Calculated properties

TASK run on O vacancy near the interface of monoclinic ZrO2(001) on amorphous SiO2, 0.6 Å deep in the a-SiO2 layer measured from interface 1, bonded to 1 Si and 1 Zr (remark: one site in one model; shallow levels aren't counted) finished: stable charge with the Fermi level at the VBM of monoclinic ZrO2 = 2 e, stable charge with the Fermi level at the CBM of monoclinic ZrO2 = -1 e